DFT results

[r2SCAN+rVV10] TiVSe2I2 (Imm2): conduction-band effective mass = 8.20 m0
[r2SCAN+rVV10 shifted to the HSE06 gap] Ba2N2Te (C2/m): n∞ = 2.70, ion-clamped dielectric constant = 7.27, refractive index at 589 nm = 2.58, long-wavelength Δn = 0.781, optical birefringence at 589 nm = 0.083, energy at which direct absorption first reaches 1 per micrometre = 1.48 eV